Within HISS, V_O near the a-Al2O3/a-InGaZn4O7 interface (interface 2, depth 6.7 Å into a-InGaZn4O7, CN(Ga) = 1, CN(In) = 1, CN(Zn) = 1) (remark: one site in one model; a metastable level in HSE06; the glass itself may hold the carrier; not converged with the cell's size; a lower structure may be missing; the same calculation in HSE06 missed its lab check) is found to have a trap energy ET − EV for the +2/+1 transition, with respect to the a-InGaZn4O7 valence band of 2.69 eV.
Within HISS, interstitial O near the interface of amorphous HfO2 on amorphous InGaZn4O7 (3.3 Å into the amorphous InGaZn4O7 from interface 1, bonded to 1 O + 2 Zn at charge 0, bonded to 1 Hf + 3 Zn at charge -2) (remark: one site in one model; a metastable level in HSE06; includes a wider rearrangement of the stack; the defect moves or rebonds away from this site; its depth differs with its charge; the same calculation in HSE06 missed its lab check) is found to have a trap energy ET − EV for the 0/-1 transition, with respect to the a-InGaZn4O7 valence band of 2.31 eV.